DFT results

PBE+D3(BJ) run on trigonal WMoS2Te2 (P3m1, no. 156), In at the Mo position (In_Mo) (next to 6 Te), 25% In-doped finished: ⟨d⟩ from the doped site to its 6 NNs = 3.288 angstrom, lattice volume change on a per-atom basis = 3.159 %
PBE+D3(BJ) run on CdPb3O4 (P4mm), sheet, 2 layers (remark: doubtful) finished: ionisation energy = 4.03 eV
WC run on cubic Al (Fm-3m, no. 225), (311)-oriented surface, film 6.1 angstroms in thickness finished: density of states N(E) averaged over approximately E_F ± 0.2 eV = 0.364 states/eV per atom
DFT (PBE) run on orthorhombic Ta4VC5 (Immm, no. 71), (010)-oriented surface, film 6.6 angstroms in thickness (remark: doubtful: it includes the strain energy of another functional's geometry) finished: surface energy per unit area = 1.53 J/m²
PW91 run on tetragonal InLiO (P4/mmm, no. 123), (110)-oriented surface, film 6.4 angstroms in thickness finished: density of states N(E) averaged over approximately E_F ± 0.2 eV = 0.187 states/eV per atom
DFT (PBEsol) run on 2H Cu3Al martensite finished: density of states N(E) averaged over approximately E_F ± 0.4 eV = 0.316 states/eV per atom
r²SCAN+D3(BJ) run on monoclinic W2S3Se (Pm, no. 6), isolated sheet, 2 layers thick finished: CBM effective mass = 0.31 m_e
MACE-MPA-0 (machine-learned potential) run on rhombohedral In2Al5 (R-3m, no. 166) finished: single-crystal elastic constant C44 = 13.44 GPa
DFT (PBE) run on rhombohedral SnIn2GeO6 (R3, no. 146) finished: formation energy = -1.34 eV/atom
r2SCAN meta-GGA run on trigonal KMgNiO6I (P312, no. 149), (11-20)-oriented surface, film 10.4 angstroms in thickness finished: mean nearest-neighbour distance = 1.953 angstrom, film thickness measured between the outermost atomic centers = 8.559 angstrom, min. internuclear distance = 1.744 angstrom
HSEsol run on ScBiO2S (Cmcm) (remark: doubtful: it includes the strain energy of another functional's geometry) finished: formation energy referenced to the I4/mmm phases of Bi2O2S and Sc2O2S = 45.05 meV/atom
DFT (PBEsol) run on orthorhombic KNaTaNbO6 (Pmmm, no. 47) (remark: doubtful) finished: hole conductivity effective mass (directional harmonic mean) = 1.523 m_e
PET-OMAD-S (machine-learned potential) run on AlInPAs (Cm) finished: V/N = 24.0 Å³ per atom
r²SCANh run on Al2Ga4P3As3 (Cm) finished: computed energy band gap = 2.02 eV
HSE06@PBE run on CuPt-ordered GaAlAs2 finished: computed lowest direct bandgap = 1.629 eV
DFT-LDA run on GaBP2 (R3m), S substituting for P (next to 3 B and 1 Ga), under +1.6% of biaxial strain in the (0001) plane ({111} on the underlying cubic axes), 1 in 14 (remark: doubtful: the moment doesn't fit the electron count, so bands are partly filled on this k-mesh) finished: net spin magnetic moment per cell = 0.777 μ_B, largest local spin magnetic moment μ_spin = 0.072 μ_B